Eu₂RuH₆ (Fm3̄m)
functional: r²SCAN+U, with Eu²⁺ and U = 5 eV
lowest-lying empty 4f level position calculated with r2SCAN + Hubbard U: 10.8 eV
r2SCAN+U energy of the highest occupied 4f state: 0.5 eV

EuSiF₆ (P3̄1c)
functional: r²SCAN+U, with Eu²⁺ and U = 5 eV
lowest-lying empty 4f level position calculated with r2SCAN + Hubbard U: 15.0 eV
r2SCAN+U energy of the highest occupied 4f state: 4.1 eV

SrEu(CO₃)₂ (Pmm2)
functional: r²SCAN+U, with Eu²⁺ and U = 5 eV
lowest-lying empty 4f level position calculated with r2SCAN + Hubbard U: 12.4 eV
r2SCAN+U energy of the highest occupied 4f state: 1.5 eV

EuMgH₄ (Cmc2₁)
functional: r²SCAN+U, with Eu²⁺ and U = 5 eV
lowest-lying empty 4f level position calculated with r2SCAN + Hubbard U: 9.5 eV
r2SCAN+U energy of the highest occupied 4f state: -0.8 eV